Task: estimate the r2SCAN+rVV10 result for amorphous 35.1In<sub>2</sub>O<sub>3</sub>·48.6ZnO·16.2SnO<sub>2</sub> (remark: a learned potential made the glass).
Answer: κ<sub>min</sub> (Cahill-Pohl, 300 K) 0.91 W/(m K), Cahill–Pohl κ<sub>min</sub> in the high-temperature limit 1.0 W/(m K), longitudinal sound velocity 5.01 km/s and transverse elastic wave velocity 2.52 km/s

Q: What does r2SCAN+rVV10 give for amorphous Si<sub>34</sub>C<sub>66</sub> (2.610 g/cm3) (remark: a learned potential made the glass)?
A: The κ<sub>min</sub> (Cahill-Pohl, 300 K) is 1.6 W/(m K), the Cahill–Pohl κ<sub>min</sub> in the high-temperature limit is 2.5 W/(m K), the longitudinal sound velocity is 10.4 km/s and the transverse elastic wave velocity is 6.13 km/s.